ωB97X-D3(BJ) run on gaseous CH2NH2, name: aminomethyl radical finished: C-H bond length = 1.083 Å, C-N distance = 1.392 Å, N-H bond length = 1.009 Å